Simulation summary

At the r²SCAN level, wurtzite AlN alloyed with Li and Ta at 12.5% and 12.5% of the cation sites, respectively (0 GPa, one Al$_{36}$Li$_6$Ta$_6$N$_{48}$ quasirandom supercell, spatially uniform +P to −P switching through P6_3/mmc) (remark: the same calculation in r2SCAN+rVV10 missed its lab check; real films switch at far lower fields) shows an intrinsic coercive field from the maximum slope of the switching path, forward of 10.1 MV/cm and a backward-switching intrinsic E$_c$, from the steepest gradient of the energy–polarization path of 22.4 MV/cm. According to HSE06 on r2SCAN+rVV10 geometries, wurtzite AlN alloyed with Ca and Ti at 8.33% and 8.33% of the cation sites, respectively ((0001) film, -3% biaxial strain, one Al$_{40}$Ca$_4$Ti$_4$N$_{48}$ SQS, lowest-barrier unconstrained switching path found, 48 f.u.) has a calculated energy band gap (at the transition state) of 3.06 eV. According to rev-vdW-DF2, the reaction Mo((CH3)3CN)2Cl2* → Mo((CH3)3CN)2Cl* + Cl* on Mo(110) precovered with 2.3 (CH3)3CN per nm² (1.75 nm² surface supercell) (remark: the saddle has no imaginary mode on a rigid slab) has a d$_{TS}$(Mo-Cl), breaking bond of 3.52 Å, a Bader charge on the adsorbate in the transition state (net) of -1.83 e and a ZPVE correction to the forward barrier height of 0.00 eV. At the r²SCAN level, $\mathrm{Ru_{i}}$ in lead zirconium oxide PbZrO$_3$ (space group No. 55) (remark: a lower state may be missing; the spin is unsure) shows an on-site magnetic moment of Ru in the +5 charge state, integrated over the PAW sphere of 1.98 Bohr magnetons and an on-site magnetic moment of Ru in the +1 charge state, integrated over the PAW sphere of 0.60 Bohr magnetons. According to HSE06 on r2SCAN geometries, an O atom (bonded to 3 Ga; 2.68 Å from the defect) at interstitial H (charge +1; as a hydroxyl; nearest metals Ga at 2.4 Å, Zn at 2.5 Å, Zn at 2.5 Å, Ga at 2.6 Å and Ga at 2.8 Å) in gallium zinc oxide (amorphous, 5 Ga per 1 Zn) (remark: such values missed their lab check; a learned potential made the glass) has a ¹⁷O quadrupolar coupling constant C_Q of 5.91 MHz. According to PBEsol + harmonic transition-state theory on rescaled r2SCAN geometries and vibrations, interstitial Br diffusion in molybdenum silicide Mo$_3$Si (space group No. 223) (HBr and H$_2$ partial pressures of 1 bar each, dilute-solution approximation, compound formation neglected) (remark: not checked against measurements; the small cell strains the interstitial, raising its energy; the small cell strains the saddle, raising its energy) has a log₁₀ of the permeability Φ (atoms m⁻¹ s⁻¹) at 100 °C of -120.1, a log₁₀ of the permeability Φ (atoms m⁻¹ s⁻¹) at 400 °C of -59.2 and a log₁₀ of the permeability Φ (atoms m⁻¹ s⁻¹) at 800 °C of -30.9. At the r²SCAN level, a Ga atom (bonded to 4 O; 3.52 Å from the defect) at an O vacancy holding two H (charge 0; as two H on metals; the missing O was bonded to 2 Ga and 1 Zn; nearest metals Ga at 1.8 Å, Zn at 2.0 Å, Zn at 3.0 Å, Zn at 3.1 Å and Ga at 3.2 Å) in gallium zinc oxide (amorphous, 1 Ga per 1 Zn) (remark: not checked against measurements; a learned potential made the glass; includes a lasting rearrangement of the glass; with the core hole its sign may differ) shows an initial-state ΔBE(Ga 1s) vs. the Ga mean in the defect-free film of -0.26 eV and an initial-state chemical shift of the Ga 1s XPS binding energy from the same atom's defect-free value of -0.04 eV. At the PW6B95-D3(BJ)//ωB97X-D3(BJ) level, the gas-phase protolysis W(OH)2F4 + H2O → W(OH)3F3 + HF (remark: the same calculation in ωB97M-V missed its lab check on transition metals' reaction enthalpies) shows an enthalpy change of the reaction at 298 K of 20.5 kJ mol⁻¹. According to DD-RSH-CAM, $\mathrm{Re_{As}}$ in monoclinic As$_2$Se$_3$ (space group No. 14) (4e site, 3-fold Se coordination, ⟨d⟩ = 2.43 Å) (remark: a lower state may be missing; spin-orbit coupling matters here, and is left out; less sure for a partly filled d or f shell; a charge may not be stable) has a (+/2+) charge transition level above the VBM of 0.16 eV and a (+/2+) charge transition level below the CBM of 1.99 eV. At the rev-vdW-DF2 with HSE06 band edges level, Cd on B's site in BN (space group F-43m) (with the pure elements as reservoirs) (remark: not converged with the cell's size; not checked against measurements) shows a formation energy (E$_F$ = E$_g$/2) of 11.12 eV and a thermodynamically stable charge state at E$_F$ = E$_{VBM}$ + E$_g$/2 of -1 e. According to r2SCAN+rVV10, a surface O atom (bonded to 2 Hf, and to Hf of the adsorbate; 0.7 Å below the adsorbate-free surface's top heavy atom) beside the adsorbed product of the step O-H* + O-Hf(OtBu)3* → (O)2Hf(OtBu)2* + tBuOH (earlier: Hf(OtBu)4 binds at O-H and loses OtBu as tBuOH) on hydroxylated ($\bar{1}$11) surface of monoclinic HfO$_2$ with 2.3 terminal and 2.3 bridging OH groups per nm² (surface coverage 0.76 nm⁻²) (remark: the product may have lower forms) has a shortest O–Hf bond length of 2.12 Å, a largest bonded O–Hf distance of 2.14 Å and a r(O_surf–Hf_ads) of 2.03 Å. According to HSE, the $\mathrm{B_{Ga}}$–$\mathrm{Be_{Ga}}$ pair in wurtzite GaN (charge 0, spin 1/2, about Cs symmetry, nucleus: N with 1 B at 1.60 Å and 2 Ga at 2.01 Å, with the most spin) has a l = 1 component of the spin population in the atom's PAW sphere of 0.529 electrons. At the HSE06-D3(BJ)//r2SCAN+rVV10 level, the etch step *La + *OH + HF(g) → *La-F + H2O(g) (HF turning OH into H2O) on hydroxylated hexagonal La2O3(0001), with 10.0 OH per nm² (1.20 nm² supercell) (remark: not checked against measurements; a better way to the gas may need less; a higher saddle may lie on the way; the saddle covers only a later part of the step; the surface has many forms, and lower ones may exist; the surface is metastable, as it has a lower form) shows a max(E$_{later}$ − E$_{earlier}$) over all pairs of states on the reaction pathway, desorption included of 1.00 eV. According to r²SCAN, GaSb (F-43m) with P replacing 3.12% of the Sb atoms (5.5×10²⁰ cm⁻³) (neutral dopants in a periodic supercell, undoped r2SCAN+rVV10 lattice parameters) has a mean Δa/a$_0$ (free cell) of -0.343 % and a linear lattice strain per unit dopant concentration of -6.24 Å3. According to GGA-PBEsol, Y-substituted SrZrO$_3$ perovskite (2 Y replacing Sr, 1 Sr vacancy, 8-f.u. cell) (lowest-energy ordering sampled, stress-free Pm structure, pseudocubic axes labeled so that a ≤ b ≤ c) (remark: not checked against measurements) has a lattice constant a of 4.028 Å, a unit cell parameter b of 4.055 Å, a cell parameter along the c axis of 4.065 Å, a unit-cell volume per formula unit (V/Z) of 66.39 Å3, a mean bridging-anion bond angle between neighbouring octahedra of 151.1 deg and a maximum absolute deviation of the lattice angles α, β, γ from 90° of 1.2 deg. At the TASK level, P vacancy (V_P) near the heterojunction of pseudomorphic In$_{0.5}$Ga$_{0.5}$As with InP(001) (5.2 Å from interface 1 on the InP side, site with 4 In neighbors) (remark: one site in one model; the same calculation in HSE06 missed its lab check) shows an effective correlation energy U (negative for negative-U behavior), charge state +2 of -0.47 eV, an effective correlation energy U (negative for negative-U behavior), charge state +1 of 1.25 eV and an effective correlation energy U (negative for negative-U behavior), charge state 0 of -0.18 eV.